First-principles data

Crystal  Space group  System  Theory  Remark  Result
Ho2TaNbC4  Imma, No. 74  -  r²SCAN  4f moments left out  magnetic moment per atom 0.00 μB/atom
TlInTe  P-3m1  wavelength: 633, thickness: 10  r2SCAN+rVV10  -  lowest plasma energy Ep over electric-field directions 3.21 eV; reflectance R at λ = 633 nm 55 %; localized surface plasmon resonance quality factor −ε1/ε2 at 633 nm 0.00; color coordinate L* 82; a* value -5; b* (yellowness/blueness) -2
Li3Ba4Ge3As2  Pmm2, No. 25  -  r2SCAN, from the Fermi surface  -  ⟨ħω_p⟩ 1.56 eV
LiInBr4  I-4  -  r2SCAN+rVV10  -  static εr 5.0